LuVPO (Pmma), on the lattice of LuVAsO
functional: PBEsol+DMFT
largest lasting moment of a d shell in the paramagnet: 2.858 μB
largest instantaneous moment of a d shell: 3.029 μB

trigonal Sr$_{3}$FeNb$_{2}$O$_{9}$ (P-3m1)
functional: PBEsol+DMFT
largest lasting moment of a d shell in the paramagnet: 3.788 μB
largest instantaneous moment of a d shell: 3.824 μB

hexagonal titanium nitride (TiN) (P-6m2)
functional: PBEsol+DMFT
largest lasting moment of a d shell in the paramagnet: 0.222 μB
largest instantaneous moment of a d shell: 1.431 μB
mass enhancement of the quasiparticles: 1.296

AgCu4CoSn2 (Pmm2), +1% biaxial strain in the (010) plane
functional: PBEsol+DMFT
largest lasting moment of a d shell in the paramagnet: 0.882 μB
largest instantaneous moment of a d shell: 1.570 μB
mass enhancement of the quasiparticles: 1.932

MoSi7C8 (P3m1)
functional: PBEsol+DMFT
largest lasting moment of a d shell in the paramagnet: 0.153 μB
largest instantaneous moment of a d shell: 1.743 μB
mass enhancement of the quasiparticles: 1.125

MgRuCo2C (P4/mmm), +3% biaxial strain in the (001) plane
functional: PBEsol+DMFT
largest lasting moment of a d shell in the paramagnet: 0.683 μB
largest instantaneous moment of a d shell: 1.520 μB
mass enhancement of the quasiparticles: 2.208

tetragonal Mn$_{2}$IrCo$_{2}$CuAl$_{2}$ (P-4m2), P-4m2 order with 67% unlike pairs
functional: PBEsol+DMFT
largest lasting moment of a d shell in the paramagnet: 3.365 μB
largest instantaneous moment of a d shell: 3.559 μB

Ti3Co13 (P-6m2)
functional: PBEsol+DMFT
largest lasting moment of a d shell in the paramagnet: 0.556 μB
largest instantaneous moment of a d shell: 1.615 μB
mass enhancement of the quasiparticles: 1.745